Calculated properties

Sn₂Rh₂Sr (I4/mmm) by r2SCAN meta-GGA => shear modulus 38.7 GPa, Young's modulus 100 GPa, Poisson ratio 0.30, density 7.77 g/cm³, hydrostatic bulk modulus 82.1 GPa, universal anisotropy index 0.20
Co₁₂PrB₆ (R-3m) by r2SCAN meta-GGA (remark: 4f moments left out) => log moment slope with log volume 1.60, hydrostatic bulk modulus 215 GPa
Ru₂VTaSb₂ (Pm) by r2SCAN meta-GGA => electrons per atom (filled shells, Sb 5s) 1.5, band centre from the valence band top (filled shells, Sb 5s) -10.17 eV, electrons per atom (filled shells, Sb 5p) 3.5, band centre from the valence band top (filled shells, Sb 5p) -3.70 eV
LaCoSn2Bi (P4/mmm) by r²SCAN+rVV10 => plasma frequency 3.89 eV, rms Fermi velocity 5.07 ×10⁵ m/s, resistivity times mean free path 17.4 ×10⁻¹⁶ Ω m², lowest plasma frequency 3.88 eV, highest plasma frequency 3.90 eV, resistivity times mean free path along best axis 17.4 ×10⁻¹⁶ Ω m²
Al₄NiCo₂ (R-3m) by r2SCAN meta-GGA => absorption of a small sphere in water (400 to 700 nm) 23 μm²/μm³, absorption of a small sphere in water (700 to 1350 nm) 5.0 μm²/μm³
Pt₁₅Mn₄Hf (P4/mmm) by r2SCAN meta-GGA => mean Bader charge (Hf) 2.00 e, mean Bader charge (Mn) 1.12 e, mean Bader charge (Pt) -0.43 e
SmCo2Al8 (Pbam) by r2SCAN meta-GGA => resistivity times mean free path along worst axis 58.3 ×10⁻¹⁶ Ω m²
AgCO2 (P21/c) by r2SCAN meta-GGA => electron mass (along b) 2.5 m_e, electron mass (at 13° from the normal to the bc plane) 4.0 m_e, electron mass (at 13° from c) 5.8 m_e